orthorhombic NiSeO₄ (nickel selenate) [Cmcm, no. 63], at T = 300 K / r2SCAN+U / phonon thermal conductivity along the a axis: 13 W/mK / lattice contribution to the b-axis thermal conductivity: 10 W/mK / c-axis phonon thermal conductivity kph: 9.3 W/mK
Mg3N2 [Ia-3], at 300 K / DFT-r2SCAN / κph: 14 W/mK / lattice contribution to thermal conductivity in the isotopically pure limit: 15 W/mK / κph with boundary scattering for 100 nm grains: 8.3 W/mK / phonon thermal diffusivity Dph: 5.8 mm²/s / CV per unit volume: 2.51 MJ/(m³ K) / anharmonic linewidth/frequency (heat-capacity-weighted, %): 1.1
trigonal Ce₂N₂Se [P-3m1, no. 164], at T = 300 K / DFT-r2SCAN / κph: 13 W/mK / lattice contribution to thermal conductivity in the isotopically pure limit: 13 W/mK / κph with boundary scattering for 100 nm grains: 7.7 W/mK / phonon thermal diffusivity Dph: 6.5 mm²/s / CV per unit volume: 1.93 MJ/(m³ K) / anharmonic linewidth/frequency (heat-capacity-weighted, %): 1.3
arsenopyrite-type RuSbS, at T = 600 K / DFT-r2SCAN / phonon thermal conductivity along the a axis: 11 W/mK / lattice contribution to the b-axis thermal conductivity: 9.3 W/mK / c-axis phonon thermal conductivity kph: 10 W/mK
rhombohedral IrYBa₃O₆ [R-3c, no. 167], at T = 300 K / DFT-r2SCAN / phonon thermal conductivity along the a axis: 4.6 W/mK / lattice contribution to the b-axis thermal conductivity: 4.6 W/mK / c-axis phonon thermal conductivity kph: 8.5 W/mK
tetragonal FeON [I4/mmm, no. 139], at T = 300 K / DFT-r2SCAN / phonon thermal conductivity along the a axis: 10 W/mK / lattice contribution to the b-axis thermal conductivity: 10 W/mK / c-axis phonon thermal conductivity kph: 6.0 W/mK
ZnNi2O4 [I41/a], at 600 K / r2SCAN+U / phonon thermal conductivity along the a axis: 9.4 W/mK / lattice contribution to the b-axis thermal conductivity: 9.4 W/mK / c-axis phonon thermal conductivity kph: 10 W/mK
orthorhombic-I hafnium oxide [Pbca, no. 61], at T = 600 K / DFT-r2SCAN / κph: 7.0 W/mK / lattice contribution to thermal conductivity in the isotopically pure limit: 7.0 W/mK / κph with boundary scattering for 100 nm grains: 5.0 W/mK / phonon thermal diffusivity Dph: 2.0 mm²/s / CV per unit volume: 3.46 MJ/(m³ K) / anharmonic linewidth/frequency (heat-capacity-weighted, %): 3.2